DFT results

## gaseous AlH(CH3)Br, 10 Pa in a N<sub>2</sub> background of 100 Pa
unimolecular rate theory on ωB97M(2)//PBE0-D3(BJ) results
remark: the same calculation in ωB97M-V missed its lab check on main-group rates
log10 of the total one-step unimolecular decomposition rate in s⁻¹ (100 °C): -27.2
log10 of the total one-step unimolecular decomposition rate in s⁻¹ (200 °C): -18.7
log10 of the total one-step unimolecular decomposition rate in s⁻¹ (300 °C): -13.1
log10 of the total one-step unimolecular decomposition rate in s⁻¹ (400 °C): -9.1
temperature at which the total one-step unimolecular decomposition rate reaches 0.01 s⁻¹: 705 °C

## gaseous BHI2, 10 Pa in a N<sub>2</sub> background of 100 Pa
unimolecular rate theory on r2SCAN-D4//PBE0-D3(BJ) results
remark: the same calculation in ωB97M-V missed its lab check on main-group rates
log10 of the total one-step unimolecular decomposition rate in s⁻¹ (100 °C): -33.3
log10 of the total one-step unimolecular decomposition rate in s⁻¹ (200 °C): -23.8
log10 of the total one-step unimolecular decomposition rate in s⁻¹ (300 °C): -17.7
log10 of the total one-step unimolecular decomposition rate in s⁻¹ (400 °C): -13.4

## gaseous Al(N(CH3)2)I2, 10 Pa in a N<sub>2</sub> background of 100 Pa
unimolecular rate theory on ωB97M-V//PBE0-D3(BJ) results
remark: this method missed its lab check on main-group rates
log10 of the total one-step unimolecular decomposition rate in s⁻¹ (100 °C): -9.9
log10 of the total one-step unimolecular decomposition rate in s⁻¹ (200 °C): -4.9
log10 of the total one-step unimolecular decomposition rate in s⁻¹ (300 °C): -1.7
log10 of the total one-step unimolecular decomposition rate in s⁻¹ (400 °C): 0.6
temperature at which the total one-step unimolecular decomposition rate reaches 0.01 s⁻¹: 290 °C

## gaseous SiH3OH, 10 Pa in a N<sub>2</sub> background of 100 Pa
unimolecular rate theory on ωB97M(2)//PBE0-D3(BJ) results
remark: the same calculation in ωB97M-V missed its lab check on main-group rates
log10 of the total one-step unimolecular decomposition rate in s⁻¹ (100 °C): -25.5
log10 of the total one-step unimolecular decomposition rate in s⁻¹ (200 °C): -17.3
log10 of the total one-step unimolecular decomposition rate in s⁻¹ (300 °C): -11.9
log10 of the total one-step unimolecular decomposition rate in s⁻¹ (400 °C): -8.2
temperature at which the total one-step unimolecular decomposition rate reaches 0.01 s⁻¹: 675 °C